First-principles data

- amorphous In-Ga-Zn-O (In:Ga:Zn = 2:1:1), O atom (neighbours Ga at 1.90 Å (which has 3 O), Zn at 2.02 Å (4 O), In at 2.21 Å (6 O), In at 2.22 Å (6 O); 2.51 Å from the defect) at an O vacancy (charge +1; the missing O was bonded to 1 In and 2 Ga; nearest metals Ga at 1.8 Å, In at 2.0 Å, Ga at 2.2 Å, Zn at 3.4 Å and In at 3.6 Å): r²SCAN (remark: a learned potential made the glass; this form is never the stable one in HSE06) s-orbital spin population in the atom's PAW sphere 0.005 electrons, spin-up minus spin-down p occupancy of the atom's PAW sphere 0.039 electrons
- amorphous indium zinc oxide with an atomic In:Zn ratio of 1:5, In atom (neighbours O at 2.13, 2.15, 2.17, 2.18, 2.19 and 2.22 Å; nearest metal Zn at 2.86 Å; 4.42 Å from the defect) at interstitial H (charge 0; as H on metal; nearest metals Zn at 1.8 Å, In at 2.0 Å, Zn at 2.8 Å, Zn at 2.9 Å and Zn at 3.0 Å): LAK on r2SCAN geometries (remark: a learned potential made the glass; the structure isn't a minimum in HSE06; this form is never the stable one in HSE06) s-orbital spin population in the atom's PAW sphere -0.001 electrons, spin-up minus spin-down p occupancy of the atom's PAW sphere 0.000 electrons, nd↑ − nd↓ in the atom's PAW sphere 0.001 electrons
- amorphous indium gallium oxide with an atomic In:Ga ratio of 1:5, In atom (neighbours O at 2.10, 2.10, 2.15, 2.24, 2.25 and 2.32 Å; nearest metal Ga at 2.92 Å; 4.6 Å from the defect) at interstitial H (charge 0; as H on metal; nearest metals Ga at 2.2 Å, In at 2.8 Å, Ga at 2.8 Å, Ga at 3.0 Å and Ga at 3.1 Å): LAK on r2SCAN geometries (remark: a learned potential made the glass; the structure isn't a minimum in HSE06; this form is never the stable one in HSE06) s-orbital spin population in the atom's PAW sphere 0.001 electrons, spin-up minus spin-down p occupancy of the atom's PAW sphere 0.002 electrons, nd↑ − nd↓ in the atom's PAW sphere 0.001 electrons
- a-InGaZnO₄ (cooling rate 270 K/ps), In atom (neighbours O at 2.07, 2.12, 2.14 and 2.16 Å; nearest metal Zn at 2.96 Å; 2.42 Å from the defect) at an O vacancy (charge +1; the missing O was bonded to 1 In, 1 Ga and 2 Zn; nearest metals Ga at 1.7 Å, In at 2.4 Å, Zn at 2.4 Å, Zn at 2.9 Å and Zn at 3.4 Å): LAK on r2SCAN geometries (remark: a learned potential made the glass; the structure isn't a minimum in HSE06; this form is never the stable one in HSE06) s-orbital spin population in the atom's PAW sphere 0.008 electrons, spin-up minus spin-down p occupancy of the atom's PAW sphere 0.011 electrons, nd↑ − nd↓ in the atom's PAW sphere 0.007 electrons